Computed values

bixbyite In2O3 (Ia-3), Mo on In's site next to Sn on In's site; r²SCAN (remark: at or just beyond a band edge in HSE06); (+/2+) double donor level above the valence band 2.10 eV
orthorhombic Sb$_{2}$Se$_{3}$, F at the Se position, 4c site (0.24, 0.25, 0.23); r²SCAN+rVV10 with HSE06 band edges (remark: The perfect crystal gains by a distortion that a defect or a carrier set off in another calculation, so it is probably unstable at 0 K, and these numbers are for the undistorted form); (-/+) transition level above the valence band 0.55 eV; (-/+) transition level below the conduction band 0.33 eV
Ag2HgSiS4 (I-42m), S on Si's site; HSE06 (remark: further charges may be stable); (0/2+) transition level above the valence band 0.70 eV; (0/2+) transition level below the conduction band 0.83 eV; (-/0) acceptor level above the valence band 1.07 eV; (-/0) acceptor level below the conduction band 0.46 eV; (2-/-) double acceptor level above the valence band 1.31 eV; (2-/-) double acceptor level below the conduction band 0.22 eV
Ti$_{2}$Bi$_{2}$O$_{7}$ (#12), Bi-on-Ti antisite defect; r²SCAN with HSE06 band edges (remark: further charges may be stable); (-/+) transition level above the valence band 0.97 eV; (-/+) transition level below the conduction band 2.89 eV
Au(SeO3)Cl (P-1), S on Cl's site, site 2i at 0.27 0.2 0.43; DD-RSH-CAM; (0/+) donor level above the valence band 1.87 eV; (0/+) donor level below the conduction band 2.06 eV; (-/0) acceptor level above the valence band 3.39 eV; (-/0) acceptor level below the conduction band 0.55 eV
Al$_{2}$BaGe$_{2}$O$_{8}$ (#15), Ga at the Ge position, crystallographic site 8f, atomic coordinates (0.14, 0.07, 0.89); HSE06; (0/+) donor level above the valence band 1.20 eV; (0/+) donor level below the conduction band 4.73 eV; (-/0) acceptor level above the valence band 1.47 eV; (-/0) acceptor level below the conduction band 4.46 eV
hexagonal La2O3 (P-3m1), Zr on La's site next to a vacancy of La; r²SCAN (remark: the host may rearrange around Zr_La–v_La(0)); (2-/0) transition level above the valence band 0.82 eV
ZrSi$_{2}$O$_{6}$ (#15), F at the O position, crystallographic site 8f, atomic coordinates (0.14, 0.26, 0.21); r²SCAN with HSE06 band edges (remark: further charges may be stable); (0/+) donor level above the valence band 4.62 eV; (0/+) donor level below the conduction band 2.16 eV
hexagonal-diamond Ge (#194), substitutional Sb impurity; r²SCAN with HSE06 band edges (remark: further charges may be stable); (0/+) donor level above the valence band 0.38 eV; (0/+) donor level below the conduction band 0.01 eV; vs experiment: Ge (Fd-3m): defect level below the conduction band = 9.6 meV (for Sb, donor, approximate); Ge (diamond, Fd-3m): defect level below the conduction band = 0.01 eV (for Sb, donor)
M-Ta$_{3}$LiO$_{8}$, C at the O position, crystallographic site 8f, atomic coordinates (0.12, 0.2, 0.6); HSE06 (remark: further charges may be stable); (2+/4+) transition level above the valence band 2.96 eV; (2+/4+) transition level below the conduction band 1.98 eV; (2-/2+) transition level above the valence band 3.24 eV; (2-/2+) transition level below the conduction band 1.70 eV
chalcopyrite GaAgSe$_{2}$, interstitial H atom; HSE06 (remark: further charges may be stable); (-/+) transition level above the valence band 1.36 eV; (-/+) transition level below the conduction band 0.04 eV
MgP2 (P43212), C on P's site, site 8b at 0.02 0.02 0.63; r²SCAN with HSE06 band edges; (0/+) donor level above the valence band 0.38 eV; (0/+) donor level below the conduction band 1.77 eV; (-/0) acceptor level above the valence band 1.01 eV; (-/0) acceptor level below the conduction band 1.15 eV
ordered Cd$_{0.75}$Zn$_{0.25}$Se (#215), interstitial H atom; HSE06; (0/+) donor level above the valence band 1.68 eV; (0/+) donor level below the conduction band 0.02 eV
Bi$_{2}$La$_{4}$S$_{9}$ (#62), interstitial H atom; r²SCAN+rVV10 with HSE06 band edges; (-/+) transition level above the valence band 0.93 eV; (-/+) transition level below the conduction band 0.78 eV
CsNiCl3-type CdCsBr$_{3}$, interstitial H atom; DD-RSH-CAM; (-/+) transition level above the valence band 3.68 eV; (-/+) transition level below the conduction band 2.06 eV
rutile TiO2 (P42/mnm), Al on Ti's site next to Ga on Ti's site; r²SCAN (remark: sensitive to the host's soft mode); (2-/0) transition level above the valence band -0.32 eV
PdTa$_{2}$S$_{6}$ (#12), Pr at the Pd position; r²SCAN+rVV10 with HSE06 band edges (remark: 4f levels left out); (0/+) donor level above the valence band 0.29 eV; (0/+) donor level below the conduction band 0.02 eV
Sc$_{2}$Se$_{2}$S (#12), Sc interstitial; r²SCAN with HSE06 band edges (remark: further charges may be stable); (2+/3+) triple donor level above the valence band 1.40 eV; (2+/3+) triple donor level below the conduction band 0.13 eV
HfSiO$_{4}$ (#141), vacancy on the Si sublattice; HSE06 (remark: v_Si(+2) can rearrange into a lower defect; the host may rearrange around v_Si(+2); v_Si(0) can rearrange into a lower defect; v_Si can rearrange into a lower defect); (0/2+) transition level above the valence band 0.30 eV; (0/2+) transition level below the conduction band 6.94 eV
ordered Ga$_{0.75}$Al$_{0.25}$N (#215), Si at the Al position; HSE06; (0/+) donor level above the valence band 3.59 eV; (0/+) donor level below the conduction band 0.04 eV
ScTbRb$_{2}$Te$_{4}$ (#10), Ba at the Rb position, 1e site (0.5, 0.5, 0); HSE06 (remark: 4f levels left out); (0/+) donor level above the valence band 1.66 eV; (0/+) donor level below the conduction band 0.05 eV
cubic RuTe$_{2}$, O at the Te position; r²SCAN with HSE06 band edges (remark: further charges may be stable); (3+/4+) transition level above the valence band 0.14 eV; (3+/4+) transition level below the conduction band 0.60 eV; (2+/3+) triple donor level above the valence band 0.26 eV; (2+/3+) triple donor level below the conduction band 0.48 eV; (0/2+) transition level above the valence band 0.31 eV; (0/2+) transition level below the conduction band 0.43 eV
Zn2SeS (P3m1), Li on Zn's site, site 1a at 0 0 0; HSE06; (-/0) acceptor level above the valence band 0.13 eV; (-/0) acceptor level below the conduction band 2.53 eV
Cu$_{2}$BiLaO$_{2}$S$_{2}$ (#99), Zr at the La position; HSE06; (0/+) donor level above the valence band 1.42 eV; (0/+) donor level below the conduction band 0.00 eV